DFT results

Calculations on the reaction N-H* + Ru(EtCp)2 → N-Ru(EtCp)* + EtCpH (Ru(EtCp)2 = bis(ethylcyclopentadienyl)ruthenium) at a full inhibitor layer of phenol (bound by phenol → C6H5O* + H*; 1.7 per nm²) on amorphous Si<sub>3</sub>N<sub>4</sub>, surface groups: 4.3 NH<sub>2</sub>/nm² + 4.3 NH/nm² (1.16 nm² supercell) with r2SCAN+rVV10 (remark: one patch of a glass that a learned potential made; the slab has a lower form) yield a Bader charge of the reacting N atom at the transition state of -1.56 e, a Bader charge of the reacting H atom at the transition state of 0.31 e, a Bader charge of the reacting Ru atom at the transition state of 0.78 e and a Bader charge of the reacting C atom at the transition state of -0.15 e.
With r2SCAN+rVV10, we obtain for the reaction [C4H4N]* + Mo(CO)6 → [C4H4N]Mo(CO)5* + CO at a full inhibitor layer of pyrrole (bound by pyrrole → C4H4N* + ½ H2; 3.9 per nm²) on bare TiN(100) (1.78 nm² cell) (remark: an unconfirmed saddle) a Bader charge of the reacting N atom at the transition state of -1.27 e, a Bader charge of the reacting Mo atom at the transition state of 1.47 e and a Bader charge of the reacting C atom at the transition state of 1.14 e.
With r2SCAN+rVV10, we obtain for the reaction N-H* + HfCl4 → N-HfCl3* + HCl at a full inhibitor layer of aniline (bound by aniline + NH2* → C6H6N* + NH3; 3.8 per nm²), less one molecule per cell, on aminated monoclinic HfO<sub>2</sub>(001) with 3.8 × 10¹⁴ cm⁻² bridging NH<sub>2</sub> and 3.8 × 10¹⁴ cm⁻² bridging OH (1.06 nm² supercell) (remark: the slab has a lower form) a Bader charge of the reacting N atom at the transition state of -1.56 e, a Bader charge of the reacting H atom at the transition state of 0.37 e, a Bader charge of the reacting Hf atom at the transition state of 2.54 e and a Bader charge of the reacting Cl atom at the transition state of -0.47 e.
Calculations on the reaction [C4H12NSi]* + Mo(MeCp)(CO)2(NO) → [C4H12NSi]Mo(MeCp)(CO)(NO)* + CO (Mo(MeCp)(CO)2(NO) = dicarbonyl(methylcyclopentadienyl)(nitrosyl)molybdenum) at a full inhibitor layer of bis(dimethylamino)dimethylsilane (bound by SiMe2(NMe2)2 + H* → SiC4H12N* + C2H7N; 2.1 per nm²), less one molecule per cell, on amorphous SiO<sub>2</sub> surface with an OH density of 4.1 nm⁻² (1.45 nm² supercell) with r2SCAN+rVV10 (remark: an unconfirmed saddle; one patch of a glass that a learned potential made; the reference layer relaxed to a lower form; the slab has a lower form) yield a Bader charge of the reacting N atom at the transition state of -1.45 e, a Bader charge of the reacting Mo atom at the transition state of 1.55 e and a Bader charge of the reacting C atom at the transition state of 0.99 e.